Ge4SeS3 (P-1), interstitial Pd, an ordered alloy by r2SCAN+rVV10 with HSE06 band edges (remark: a lower state may be missing; a charge may not be stable; such peaks were too low in GaN) → emission peak if radiative (electron capture at charge +1) 0.96 eV
In₃AlAs₄ (P4̄3m, no. 215), Bi substitutional on In (BiIn), ordered alloy by r2SCAN+rVV10 with HSE06 band edges (remark: such peaks were too low in GaN) → emission peak if radiative (hole capture at charge 0) 0.58 eV
HZO (P2₁, no. 4), Rh substitutional on Zr (RhZr), ordered alloy by r2SCAN with HSE06 band edges (remark: such peaks were too low in GaN) → emission peak if radiative (hole capture at charge -2) 2.30 eV
Aurivillius-phase SBT (Cmc2₁, no. 36), As substitutional on O (AsO), substitutional site 8b, coordination number 1 with Ta ligands, mean bond length at the site 1.89 Å by r2SCAN with HSE06 band edges (remark: such peaks were too low in GaN; this method missed its lab check on levels) → emission peak if radiative (hole capture at charge -1) 1.58 eV
Ga₃AlP₄ (P4̄3m, no. 215), Au substitutional on Al (AuAl), ordered alloy by r2SCAN with HSE06 band edges (remark: such peaks were too low in GaN) → emission peak if radiative (hole capture at charge -2) 1.07 eV
silicon carbodiimide nitride (Aea2, no. 41), Mo substitutional on C (MoC) by r2SCAN with HSE06 band edges (remark: such peaks were too low in GaN) → emission peak if radiative (hole capture at charge -1) 1.76 eV
Al₂SbAs (P4̄m2, no. 115), Li substitutional on Al (LiAl), ordered alloy by r2SCAN+rVV10 with HSE06 band edges (remark: such peaks were too low in GaN) → emission peak if radiative (hole capture at charge -2) 0.63 eV
wurtzite cadmium selenide, Pb substitutional on Cd (PbCd) by r2SCAN+rVV10 with HSE06 band edges (remark: such peaks were too low in GaN) → emission peak if radiative (electron capture at charge +1) 0.66 eV
normal spinel magnesium aluminum oxide, Mn interstitial (Mnᵢ) by r2SCAN with HSE06 band edges (remark: a lower state may be missing; an unsure finite-size correction; such peaks were too low in GaN) → emission peak if radiative (electron capture at charge +3) 3.07 eV
zircon (ZrSiO₄), As interstitial (Asᵢ) by r2SCAN with HSE06 band edges (remark: a lower state may be missing; such peaks were too low in GaN) → emission peak if radiative (hole capture at charge +1) 1.75 eV
InAl₃As₄ (P4̄3m, no. 215), Ru interstitial (Ruᵢ), ordered alloy by r2SCAN with HSE06 band edges (remark: a lower state may be missing; such peaks were too low in GaN) → emission peak if radiative (electron capture at charge +1) 1.05 eV
arsenic selenide (C2/m, no. 12), Re substitutional on As (ReAs), 4i site, CN = 6 (Se), mean d = 2.68 Å by r2SCAN+rVV10 with HSE06 band edges (remark: such peaks were too low in GaN; this method missed its lab check on levels) → emission peak if radiative (hole capture at charge -1) 0.43 eV